| Formula | System | Functional | Remark | Result |
|---|---|---|---|---|
| reduced-density amorphous InGaZnO4 (ρ = 5.53 g cm⁻³) | metal with the most spin at an O vacancy (charge +1) | LAK on r2SCAN geometries | not checked against measurements; a learned potential made the glass; the isotropic part lacks core polarization; such forms are almost never the stable ones; some sites may ionize in a larger cell | isotropic ⁶⁹Ga hyperfine coupling (mean over 15 sites where that is Ga) 1528 MHz; isotropic ⁶⁹Ga hyperfine coupling (lowest of 15 sites where that is Ga) 824 MHz; isotropic ⁶⁹Ga hyperfine coupling (highest of 15 sites where that is Ga) 2989 MHz; scatter (1σ) of the isotropic ⁶⁹Ga hyperfine coupling (over 15 sites where that is Ga) 582 MHz |
| amorphous Ga2O3 | Ga atom (neighbours O at 1.88, 1.94, 2.08 and 2.31 Å; nearest metal Ga at 2.99 Å; 1.89 Å from the defect) with the most spin in its sphere at an O vacancy (charge +1; the missing O was bonded to 3 Ga; nearest metals Ga at 1.9 Å, Ga at 2.3 Å, Ga at 2.9 Å, Ga at 3.2 Å and Ga at 3.5 Å) | LAK on r2SCAN geometries | not checked against measurements; a learned potential made the glass; the isotropic part lacks core polarization; this form is never the stable one in HSE06 | isotropic ⁶⁹Ga hyperfine interaction A_iso 4160 MHz; ⁶⁹Ga hyperfine tensor principal component with the smallest absolute value 4079 MHz; intermediate-magnitude principal value of the ⁶⁹Ga hyperfine tensor 4081 MHz; ⁶⁹Ga hyperfine coupling Azz (largest-magnitude principal value) 4319 MHz |